DFT results

Q: What does r²SCAN-D4//ωB97X-D3(BJ) give for the gas-phase dissociation CFClI2 → CClI2 + F (remark: not checked against measurements)?
A: The bond dissociation energy D_0 is 4.20 eV.

Q: What does B2GP-PLYP-D3(BJ)//ωB97X-D3(BJ) give for the gas-phase dissociation SeHMe → SeH + CH3 (remark: not checked against measurements)?
A: The bond dissociation energy D_0 is 2.57 eV.

Task: estimate the ωB97M-V//ωB97X-D3(BJ) result for the gas-phase dissociation Si(tBu)F3 → Si(tBu)F2 + F (remark: not checked against measurements).
Answer: bond dissociation energy D_0 7.02 eV

Task: estimate the ωB97M-V//ωB97X-D3(BJ) result for the gas-phase dissociation SbH2(NMe2) → SbH2 + NMe2 (remark: not checked against measurements).
Answer: bond dissociation energy D_0 2.01 eV